First-principles data

| formula | symmetry | case | theory | result |
|---|---|---|---|---|
| HfMoN2 | P-6m2, no. 187 | - | LDA | density of states within about 0.4 eV of the Fermi energy 0.434 states/eV per atom |
| WAlO4 | Cmmm, no. 65 | (100) facet, 12.7 Å film | HSE06 | density of states within about 0.2 eV of the Fermi energy 0.073 states/eV per atom |
| Ti4SiC2S | P-6m2, no. 187 | - | r2SCAN | formation enthalpy -1.17 eV per atom |
| HfV8Mo3 | P3m1 | Mn substituting for V (site 4 of 4), 1 in 24 | HSE06 | density of states within about 0.4 eV of the Fermi energy 0.448 states/eV per atom |
| YTi2Co2 | I4/mmm | (100) surface, 8.2 Å film | HISS | work function Φ 3.60 eV |
| Co3PtNi3 | P63/m, no. 176 | - | r2SCAN | formation enthalpy -0.04 eV per atom |
| CrRh3 | I4/mmm, no. 139 | (100) facet, 5.6 Å film | PBEsol | surface energy 2.84 J/m2 |
| K2PdCd2Cl8 | C2/m, no. 12 | - | r2SCAN | volume per atom 25.6 Å3/atom |
| CaAgGe2 | - | film, in (010) orientation,, about 8 Å thick (on the ordered crystal's own axes), with Cd for the outermost Ag | HISS | density of states within about 0.2 eV of the Fermi energy 0.201 states/eV per atom |
| Ti2MoC3 | Pnma, no. 62 | (001) facet, 13.7 Å film | r2SCAN | density of states within about 0.2 eV of the Fermi energy 0.343 states/eV per atom |
| SrMg2YAu4 | R-3m, no. 166 | - | PBEsol | density of states within about 0.4 eV of the Fermi energy 0.504 states/eV per atom |
| SrTa2O6 (strontium metatantalate) | P-31m, no. 162 | (10-11) facet, 10.4 Å film | HSEsol+SOC | electron affinity χ 2.31 eV |